r²SCAN predicts that EuZrS3 (Pnma) (at 600 K) has a frequency below which heat is carried in 100 nm grains (50%) of 65 cm-1 and a frequency below which heat is carried in 100 nm grains (90%) of 196 cm-1.
r²SCAN gives ullmannite-type IrSbSe (T/K = 300) a frequency below which heat is carried in 100 nm grains (50%) of 75 cm-1 and a frequency below which heat is carried in 100 nm grains (90%) of 135 cm-1.
r²SCAN predicts that Zn3InGaO6 (R3m) (at 300 K) has a frequency below which heat is carried in 100 nm grains (50%) of 101 cm-1 and a frequency below which heat is carried in 100 nm grains (90%) of 208 cm-1.
r2SCAN+U gives orthorhombic yttrium chromite (T/K = 300) a frequency below which heat is carried in 100 nm grains (50%) of 97 cm-1 and a frequency below which heat is carried in 100 nm grains (90%) of 294 cm-1.
r²SCAN gives zinc diphosphide (ZnP2) (Pna2_1) (T/K = 300) a frequency below which heat is carried in 100 nm grains (50%) of 73 cm-1 and a frequency below which heat is carried in 100 nm grains (90%) of 158 cm-1.
r²SCAN predicts that LaY7O12 (I212121) (at 600 K) has a frequency below which heat is carried in 100 nm grains (50%) of 64 cm-1 and a frequency below which heat is carried in 100 nm grains (90%) of 163 cm-1.
r²SCAN gives SrScSi4N7 (P6_3mc) (T/K = 600) a frequency below which heat is carried in 100 nm grains (50%) of 169 cm-1 and a frequency below which heat is carried in 100 nm grains (90%) of 508 cm-1.
r2SCAN+U predicts that MgZnMnO4 (Imma) (T/K = 600) has a frequency below which heat is carried in 100 nm grains (50%) of 102 cm-1 and a frequency below which heat is carried in 100 nm grains (90%) of 359 cm-1.
r²SCAN predicts that CuIn5S8 (C2) (T/K = 600) has a frequency below which heat is carried in 100 nm grains (50%) of 38 cm-1 and a frequency below which heat is carried in 100 nm grains (90%) of 67 cm-1.
r2SCAN+rVV10 predicts that Ho2MgSe4 (Fd-3m) (at 300 K) has a frequency below which heat is carried in 100 nm grains (50%) of 44 cm-1 and a frequency below which heat is carried in 100 nm grains (90%) of 117 cm-1.
r2SCAN+rVV10 predicts that ordered Ba0.5Sr0.5S (R-3m) (T/K = 300) has a frequency below which heat is carried in 100 nm grains (50%) of 70 cm-1 and a frequency below which heat is carried in 100 nm grains (90%) of 138 cm-1.
r²SCAN gives CuMg5O6 (C2/m) (at 600 K) a frequency below which heat is carried in 100 nm grains (50%) of 135 cm-1 and a frequency below which heat is carried in 100 nm grains (90%) of 423 cm-1.
r²SCAN gives double perovskite Ba2LuSbO6 (T/K = 600) a frequency below which heat is carried in 100 nm grains (50%) of 105 cm-1 and a frequency below which heat is carried in 100 nm grains (90%) of 234 cm-1.
r²SCAN gives Sr2SnO(PO4)2 (C2/c) (T/K = 300) a frequency below which heat is carried in 100 nm grains (50%) of 81 cm-1 and a frequency below which heat is carried in 100 nm grains (90%) of 320 cm-1.
r²SCAN predicts that CaSnRuO6 (P-31c) (at 300 K) has a frequency below which heat is carried in 100 nm grains (50%) of 65 cm-1 and a frequency below which heat is carried in 100 nm grains (90%) of 178 cm-1.
r2SCAN+U gives Mn2VO5 (C2/c) (T/K = 300) a frequency below which heat is carried in 100 nm grains (50%) of 103 cm-1 and a frequency below which heat is carried in 100 nm grains (90%) of 327 cm-1.
r2SCAN+rVV10 predicts that Mg2CdTeSe2 (Cmc2_1) (T/K = 300) has a frequency below which heat is carried in 100 nm grains (50%) of 47 cm-1 and a frequency below which heat is carried in 100 nm grains (90%) of 113 cm-1.
r2SCAN+rVV10 predicts that CdAl4Sb4S (R3m) (T/K = 600) has a frequency below which heat is carried in 100 nm grains (50%) of 65 cm-1 and a frequency below which heat is carried in 100 nm grains (90%) of 107 cm-1.
r²SCAN predicts that TiFeAl2 (F-43m) (at 600 K) has a frequency below which heat is carried in 100 nm grains (50%) of 124 cm-1 and a frequency below which heat is carried in 100 nm grains (90%) of 197 cm-1.
r2SCAN+rVV10 gives YInSe3 (P3m1) (T/K = 300) a frequency below which heat is carried in 100 nm grains (50%) of 50 cm-1 and a frequency below which heat is carried in 100 nm grains (90%) of 83 cm-1.
r²SCAN predicts that Dy3NiAlS7 (P6_3) (T/K = 300) has a frequency below which heat is carried in 100 nm grains (50%) of 44 cm-1 and a frequency below which heat is carried in 100 nm grains (90%) of 110 cm-1.
r²SCAN predicts that NaCe3GeS7 (P6_3) (T/K = 300) has a frequency below which heat is carried in 100 nm grains (50%) of 44 cm-1 and a frequency below which heat is carried in 100 nm grains (90%) of 125 cm-1.
r²SCAN gives AgAsO2 (C2) (T/K = 300) a frequency below which heat is carried in 100 nm grains (50%) of 38 cm-1 and a frequency below which heat is carried in 100 nm grains (90%) of 522 cm-1.
r²SCAN gives CuScSnS4 (Imma) (at 300 K) a frequency below which heat is carried in 100 nm grains (50%) of 54 cm-1 and a frequency below which heat is carried in 100 nm grains (90%) of 167 cm-1.
r2SCAN+rVV10 predicts that MgHgSn2As4 (I-4) (T/K = 300) has a frequency below which heat is carried in 100 nm grains (50%) of 51 cm-1 and a frequency below which heat is carried in 100 nm grains (90%) of 102 cm-1.
r2SCAN+U gives Ca3MnO4 (C2/m) (T/K = 300) a frequency below which heat is carried in 100 nm grains (50%) of 179 cm-1 and a frequency below which heat is carried in 100 nm grains (90%) of 333 cm-1.
r2SCAN+rVV10 predicts that Y2Ag2Te3Se (Cm) (T/K = 300) has a frequency below which heat is carried in 100 nm grains (50%) of 32 cm-1 and a frequency below which heat is carried in 100 nm grains (90%) of 150 cm-1.
r2SCAN+U gives V2SiO4 (Fd-3m) (T/K = 600) a frequency below which heat is carried in 100 nm grains (50%) of 143 cm-1 and a frequency below which heat is carried in 100 nm grains (90%) of 270 cm-1.
r²SCAN gives CaTaO2N (Pmc21) (at 300 K) a frequency below which heat is carried in 100 nm grains (50%) of 82 cm-1 and a frequency below which heat is carried in 100 nm grains (90%) of 427 cm-1.
r²SCAN gives BiScTeO6 (P-31c) (T/K = 300) a frequency below which heat is carried in 100 nm grains (50%) of 76 cm-1 and a frequency below which heat is carried in 100 nm grains (90%) of 350 cm-1.
r2SCAN+rVV10 predicts that BaYCuTe3 (Cmcm) (T/K = 600) has a frequency below which heat is carried in 100 nm grains (50%) of 39 cm-1 and a frequency below which heat is carried in 100 nm grains (90%) of 103 cm-1.
r²SCAN gives scheelite erbium orthovanadate (T/K = 600) a frequency below which heat is carried in 100 nm grains (50%) of 80 cm-1 and a frequency below which heat is carried in 100 nm grains (90%) of 360 cm-1.